Computed values

1. (001) CoCu₃ surface [C2/c, monoclinic], 3.5 Å thick: DFT-PBEsol density of states within about 0.2 eV of the Fermi level 0.918 states/eV per atom, spin polarisation near the Fermi level -69.90 %, largest spin moment on one atom 1.722 μB
2. Al₂Pd [Fm3̄m, cubic]: LDA (VWN) density of states within about 0.2 eV of the Fermi level 0.391 states/eV per atom, mean Fermi velocity 10.48 10⁵ m/s
3. L12 AlZr₃: DFT (LDA) density of states within about 0.2 eV of the Fermi level 0.726 states/eV per atom, mean Fermi velocity 3.275 10⁵ m/s
4. TaTiC2 [P4/mmm]: revPBE density of states within about 0.2 eV of the Fermi level 0.291 states/eV per atom, mean Fermi velocity 7.064 10⁵ m/s
5. As₂CaPd₂, (100)-cut slab, thickness: approx. 9 Å, indexing: ordered cell, substitution: Ge for outermost As: DFT-r2SCAN (remark: doubtful) density of states within about 0.2 eV of the Fermi level 0.519 states/eV per atom
6. YP [Fm-3m], (001) surface, 11.2 Å film: DFT-r2SCAN density of states within about 0.2 eV of the Fermi level 0.037 states/eV per atom
7. (100) AgAu₃Pd₂ surface [C2/m, monoclinic], 4.6 Å thick: DFT (LDA) density of states within about 0.2 eV of the Fermi level 0.589 states/eV per atom
8. FeGeMn₂ [Ama2, orthorhombic]: rVV10 density of states within about 0.2 eV of the Fermi level 0.756 states/eV per atom, spin polarisation near the Fermi level 10.43 %, largest spin moment on one atom 1.647 μB
9. (100) CoRu₃ surface [Imm2, orthorhombic], 8.0 Å thick: DFT-PBEsol density of states within about 0.2 eV of the Fermi level 1.410 states/eV per atom, spin polarisation near the Fermi level -7.56 %
10. CoPtCu5 [Cm], (010) surface, 6.5 Å film: DFT (LDA) density of states within about 0.2 eV of the Fermi level 0.750 states/eV per atom, spin polarisation near the Fermi level -44.68 %, largest spin moment on one atom 1.647 μB
11. Co [Fm-3m], (001) surface, 5.2 Å film: rev-vdW-DF2 density of states within about 0.2 eV of the Fermi level 1.573 states/eV per atom, spin polarisation near the Fermi level -80.48 %, largest spin moment on one atom 1.822 μB
12. (010) IrPtSi₂ surface [P2₁/m, monoclinic], 5.3 Å thick: DFT-r2SCAN density of states within about 0.2 eV of the Fermi level 0.398 states/eV per atom
13. (101) L10 AgAu surface, 14.4 Å thick: PW91 density of states within about 0.2 eV of the Fermi level 0.299 states/eV per atom
14. (100) AlCoPt surface [I4mm, tetragonal], 6.9 Å thick: DFT (LDA) density of states within about 0.2 eV of the Fermi level 0.915 states/eV per atom, spin polarisation near the Fermi level -33.54 %, largest spin moment on one atom 1.762 μB
15. Lu [P63/mmc]: WC density of states within about 0.2 eV of the Fermi level 1.710 states/eV per atom, mean Fermi velocity 3.054 10⁵ m/s
16. K [Im-3m]: DFT (LDA) density of states within about 0.2 eV of the Fermi level 0.764 states/eV per atom, mean Fermi velocity 8.240 10⁵ m/s
17. PtNi5 [Cmmm]: DFT-PBE density of states within about 0.2 eV of the Fermi level 1.640 states/eV per atom, spin polarisation near the Fermi level -75.41 %, largest spin moment on one atom 0.686 μB
18. (112̄0) Au₂In₃Sn surface [R3m, rhombohedral], 9.3 Å thick: DFT-PBE (remark: doubtful) density of states within about 0.2 eV of the Fermi level 0.475 states/eV per atom
19. (0001) Ag₃Zn surface [P6₃/mmc, hexagonal], 9.3 Å thick: WC (remark: doubtful) density of states within about 0.2 eV of the Fermi level 0.310 states/eV per atom
20. (100) HfO₄W surface [I4̄m2, tetragonal], 6.0 Å thick: vdW-DF-cx density of states within about 0.2 eV of the Fermi level 0.422 states/eV per atom
21. (010) GeNiPd surface [Amm2, orthorhombic], 22.2 Å thick: DFT-PBE density of states within about 0.2 eV of the Fermi level 0.336 states/eV per atom
22. SiSr, (100)-cut slab, thickness: approx. 9 Å: DFT (LDA) density of states within about 0.2 eV of the Fermi level 0.670 states/eV per atom
23. (110) rock salt LaSb surface, 11.4 Å thick: DFT-PBEsol density of states within about 0.2 eV of the Fermi level 0.397 states/eV per atom
24. 1T-SSeTi, nanosheet, 4-layer: DFT (LDA) density of states within about 0.2 eV of the Fermi level 0.263 states/eV per atom
25. (110) ThSi2-type BaGe₂ surface, 5.0 Å thick: BLYP density of states within about 0.2 eV of the Fermi level 0.256 states/eV per atom
26. (100) Al₃Ni₂Ru surface [Cmmm, orthorhombic], 6.1 Å thick: DFT-PBEsol density of states within about 0.2 eV of the Fermi level 0.623 states/eV per atom
27. HfTaC2 [R-3m], (11-20) surface, 9.6 Å film: DFT-r2SCAN density of states within about 0.2 eV of the Fermi level 0.352 states/eV per atom
28. IrRu [P3̄m1, trigonal]: DFT-PBEsol density of states within about 0.2 eV of the Fermi level 0.846 states/eV per atom
29. TaC [F-43m], (110) surface, 8.4 Å film: DFT (LDA) density of states within about 0.2 eV of the Fermi level 0.337 states/eV per atom
30. θ-TaN [P-6m2], (11-20) surface, 8.8 Å film: DFT-PBEsol density of states within about 0.2 eV of the Fermi level 0.505 states/eV per atom
31. CoPt [Pmma], (001) surface, 18.2 Å film: AM05 density of states within about 0.2 eV of the Fermi level 1.152 states/eV per atom, spin polarisation near the Fermi level -63.85 %, largest spin moment on one atom 1.913 μB
32. NaCu4Sb2 [R-3m], (11-20) surface, 8.6 Å film: DFT-PBE density of states within about 0.2 eV of the Fermi level 0.421 states/eV per atom